DFT results

[HSE06 on r²SCAN+rVV10 geometries] tetragonal (P42/nmc) Hf0.5Zr0.5O2 doped with 6.25 at.% Si (cation basis), lattice-matched to the polar phase's (001) plane under +1% biaxial strain, own minimum-energy orientation, cation disorder from a single Hf15Zr15Si2O64 SQS (remark: the same calculation in r2SCAN+rVV10 missed its lab check; the tetragonal cell is distorted, and is tetragonal only on average): energy relative to the monoclinic film = 37.2 meV per formula unit
[LDA] HfO2 in the antipolar Pbca structure with a cation-site Si doping level of 6.25%, lattice-matched to the polar phase's (111) plane under -3% biaxial strain, own minimum-energy orientation, cation disorder from a single Hf30Si2O64 SQS (remark: not checked against measurements; the monoclinic phase is strongly distorted): energy relative to the monoclinic film = 32.1 meV per formula unit